| Compound | Space group | Case | Theory | Remark | Result |
|---|---|---|---|---|---|
| tetragonal SrPtAl6 | P4/mmm, no. 123 | - | r2SCAN+SOC | - | density of states within about 0.4 eV of the Fermi level 0.276 states/eV per atom |
| tetragonal Hf2Ni2Ga | P4/mbm, no. 127 | - | DFT (r2SCAN) | - | density of states within about 0.2 eV of the Fermi level 0.595 states/eV per atom |
| tetragonal MnPd4Cu4 | I4/mmm, no. 139 | - | DFT-PBEsol | - | lattice constant a 7.859 Å; lattice constant c 3.801 Å; density 10.39 g/cm³; mean distance to the nearest neighbour 2.559 Å; shortest distance between two atoms 2.533 Å |
| tetragonal MgLa2Zn4Si3 | P-4m2, no. 115 | - | vdW-DF2 | - | density of states within about 0.4 eV of the Fermi level 0.344 states/eV per atom |
| rhombohedral ZrSn2Se6 | R-3, no. 148 | two-dimensional structure, 2-layer stack | rVV10 | doubtful: the cells may differ in a second way, such as a distortion that only some of them made, so their differences needn't come from the stated change | ionization energy 6.13 eV |
| rhombohedral MgHf2C | R-3m, no. 166 | - | DFT (LDA) | doubtful: it includes the strain energy of another functional's geometry | formation energy -0.52 eV per atom |
| monoclinic SnGe3Se8 | C2, no. 5 | I substituting for Se (site 4 of 4), substitution level 1/24 | DFT-PBEsol | - | substitution energy 0.56 eV |
| Sr2Pd4ZnSi3 | P-4m2 | - | HSE03 | - | bulk modulus 97 GPa |
| Mg3Y3Pd2Au | P-62m | - | PET-MAD-S 1.6 (machine-learned potential) | - | elastic constant C44 38.48 GPa; Poisson's ratio (Hill average) 0.358; longitudinal speed of sound in a polycrystal 3.921 km/s; transverse speed of sound in a polycrystal 1.846 km/s; elastic Debye temperature 220.4 K |
| Mg3HgTe3Se | R3m | - | DFT (r2SCAN) | - | volume 32.2 Å³ per atom |
| monoclinic Zr6C2N3O | C2/m, no. 12 | - | DFT-PBEsol | - | volume 12.1 Å³ per atom |
| monoclinic W2S3Se | P2/m, no. 10 | - | r2SCAN+D3(BJ) | - | mean distance from Se to its 3 nearest neighbours 2.527 Å |
| orthorhombic BaPd2Al5 | Immm, no. 71 | (010) slab, 11.0 Å thick layer | DFT-PBEsol | - | density of states within about 0.2 eV of the Fermi level 0.520 states/eV per atom |
| monoclinic Au7Ag5 | C2/m, no. 12 | (010) slab, 4.3 Å thick layer | BEEF-vdW | - | work function 5.13 eV |
| Zr2TiTe6 | - | neutral Ti-on-Zr antisite in a sheet, 27-atom cell, from the pure elements | r2SCAN+SOC | doubtful: it includes the strain energy of another functional's geometry | formation energy 0.75 eV |
| rhombohedral Ta4MoS10 | R3m, no. 160 | vanadium substituting for Ta (site 4 of 4), 8.33% V doping | r2SCAN+D3(BJ) | doubtful | density of states within about 0.4 eV of the Fermi level 0.424 states/eV per atom; spin polarisation near the Fermi level -4.76 %; net spin moment of the cell 2.881 μB |
| RaAg2SnS4 | I222 | (010) surface, 14.5 Å film | hybrid DFT (HSE06) | - | surface energy 0.21 J/m² |
| orthorhombic HfTi2NbN4 | Cmmm, no. 65 | Se substituting for N (next to 2 Hf, 2 Nb and 2 Ti), substitution level 1/16 | DFT (r2SCAN) | - | density of states within about 0.4 eV of the Fermi level 0.355 states/eV per atom |
| tetragonal V4W3Cr | P4/mmm, no. 123 | (110) slab, 10.7 Å thick layer | HISS | doubtful: it includes the strain energy of another functional's geometry | surface energy 3.40 J/m² |
| tetragonal La2RuPt3As4 | P-4m2, no. 115 | neutral La-on-Pt antisite (4-fold site), calculated in a cell of 30 atoms | hybrid DFT (HSE06) | - | density of states within about 0.4 eV of the Fermi level 0.284 states/eV per atom |
| tetragonal Fe2PtPd | P4/mmm, no. 123 | (110) slab, 3.8 Å thick layer | hybrid DFT (HSE06) | doubtful: the run may have ended in a false, metastable or unconverged electronic or spin state | density of states within about 0.2 eV of the Fermi level 0.306 states/eV per atom; spin polarisation near the Fermi level -45.57 %; largest spin moment on one atom 3.609 μB |
| trigonal Sr3Fe3Si2NbO14 | P321, no. 150 | Al substituting for Si, substitution level 1/6 | DFT (r2SCAN) | not the ground state | substitution energy 2.14 eV |
| orthorhombic IrCu2Al4 | Cmmm, no. 65 | neutral Ir vacancy, relative to the pure elements, supercell of 28 atoms | DFT-PBEsol | doubtful | formation energy 3.15 eV |
| trigonal In3AlAs2Sb2 | P3m1, no. 156 | (11-20) slab, 6.6 Å thick layer | DFT (LDA) | - | electron affinity 4.42 eV |